GGA-PBEsol run on CdInAlO₄ (space group #160), -0.5% uniaxial strain parallel to [0001] finished: lowest optical phonon at the zone centre (negative if imaginary) = 68.60 cm⁻¹
CHGNet 0.3.0 (machine-learned potential) run on BaCaSn₂O₆ (space group #123) finished: lowest optical phonon at the zone centre (negative if imaginary) = -166.5 cm⁻¹
DFT-LDA run on hexagonal close-packed elemental ruthenium, (0001)-plane biaxial strain: +2% finished: lowest optical phonon at the zone centre (negative if imaginary) = 209.0 cm⁻¹
PET-OMat-S (machine-learned potential) run on Sr₂In₃As₃ (space group #99) finished: lowest optical phonon at the zone centre (negative if imaginary) = 43.43 cm⁻¹
PET-OMAD-S (machine-learned potential) run on niobium(III) nitride (space group #109), biaxially strained by -2.25% in the (001) plane, cell otherwise fixed finished: lowest optical phonon at the zone centre (negative if imaginary) = 225.8 cm⁻¹
GGA-PBEsol run on LiGaSiO4 (space group C2/m), at 8 GPa finished: lowest optical phonon at the zone centre (negative if imaginary) = 113.1 cm⁻¹, mean electronic relative permittivity = 3.417, long-wavelength refractive index (mean over directions) = 1.848
GGA-PBE run on RuCuAl₄ (space group #129), (001)-plane biaxial strain: -2% finished: lowest optical phonon at the zone centre (negative if imaginary) = 63.09 cm⁻¹
EAM (force field) run on CoCu₂Ti (space group #99) (remark: doubtful: it relaxed to a cell whose proportions differ from the given one's by over 8%) finished: lowest optical phonon at the zone centre (negative if imaginary) = 172.5 cm⁻¹
GGA-PBEsol run on TaCuCoAl (space group #99) finished: lowest optical phonon at the zone centre (negative if imaginary) = 136.4 cm⁻¹
PET-OMat-S (machine-learned potential) run on MnFe₂Co (space group #187) finished: lowest optical phonon at the zone centre (negative if imaginary) = 139.3 cm⁻¹
MACE-MPA-0 (machine-learned potential) run on Mg₂Hg₂S₃Se (space group #160) finished: lowest optical phonon at the zone centre (negative if imaginary) = 21.82 cm⁻¹
MACE-MPA-0 (machine-learned potential) run on AgCuSc₂S₄ (space group #82) finished: lowest optical phonon at the zone centre (negative if imaginary) = 33.22 cm⁻¹
PBE+D4 run on HgAs₂O₆ (space group #162) finished: lowest optical phonon at the zone centre (negative if imaginary) = 100.2 cm⁻¹
PET-OMAD-S (machine-learned potential) run on K4ZnBiAs (space group R3m) finished: lowest optical phonon at the zone centre (negative if imaginary) = 20.83 cm⁻¹
PET-MAD-S 1.6+D3(BJ) (machine-learned potential) run on SnSSe (space group #164) finished: lowest optical phonon at the zone centre (negative if imaginary) = 26.55 cm⁻¹
LCBOP (force field) run on carbon, 2D slab, ε_biax = +2.4% in plane finished: lowest optical phonon at the zone centre (negative if imaginary) = 831.1 cm⁻¹
MACE-MPA-0 (machine-learned potential) run on TiMo₃ (space group #223) finished: lowest optical phonon at the zone centre (negative if imaginary) = 71.05 cm⁻¹
GFN1-xTB (tight binding) run on Al₆PAs₅ (space group #156) finished: lowest optical phonon at the zone centre (negative if imaginary) = 36.65 cm⁻¹
PET-OMat-S (machine-learned potential) run on WTeMoO9 (space group P2/m) finished: lowest optical phonon at the zone centre (negative if imaginary) = -335.4 cm⁻¹
PET-OMAD-S (machine-learned potential) run on In₃B₃P₄As₂ (space group #8) finished: lowest optical phonon at the zone centre (negative if imaginary) = 47.99 cm⁻¹
DFT-LDA run on GaInAsSb (space group #160), +1.5% uniaxial strain parallel to [0001] finished: lowest optical phonon at the zone centre (negative if imaginary) = 44.33 cm⁻¹
PET-OMat-S (machine-learned potential) run on ScPb₂VO₆ (space group #123) finished: lowest optical phonon at the zone centre (negative if imaginary) = -411.4 cm⁻¹
GGA-PBEsol run on Ga₃PAsSb (space group #156) finished: lowest optical phonon at the zone centre (negative if imaginary) = 43.42 cm⁻¹
MACE-MPA-0 (machine-learned potential) run on CuPt-ordered Ga₂PAs, (0001)-plane biaxial strain: +2% finished: lowest optical phonon at the zone centre (negative if imaginary) = 74.19 cm⁻¹
GFN1-xTB (tight binding) run on WSSe, sheet, -0.8% biaxial strain in its plane finished: lowest optical phonon at the zone centre (negative if imaginary) = 214.3 cm⁻¹
PET-MAD-S 1.6 (machine-learned potential) run on Ba2Hf2N3Cl3 (space group P-4m2) finished: lowest optical phonon at the zone centre (negative if imaginary) = -105.5 cm⁻¹
optB88-vdW run on cubic K3Sb (space group Fm-3m) finished: lowest optical phonon at the zone centre (negative if imaginary) = 66.41 cm⁻¹
PET-OMat-S+D3(BJ) (machine-learned potential) run on Cd₄Se₃Te (space group #156) finished: lowest optical phonon at the zone centre (negative if imaginary) = 20.85 cm⁻¹
GFN1-xTB (tight binding) run on Ge₃Si (space group #187), -1.5% uniaxial strain parallel to [0001] finished: lowest optical phonon at the zone centre (negative if imaginary) = 43.73 cm⁻¹
GGA-PBEsol run on NbW₃ (space group #225) finished: lowest optical phonon at the zone centre (negative if imaginary) = 172.4 cm⁻¹
PET-MAD-S 1.6 (machine-learned potential) run on ScZn₄ (space group #139) finished: lowest optical phonon at the zone centre (negative if imaginary) = 22.74 cm⁻¹
PET-OMat-S+D3(BJ) (machine-learned potential) run on Al2SeS (space group R3m) finished: lowest optical phonon at the zone centre (negative if imaginary) = 71.22 cm⁻¹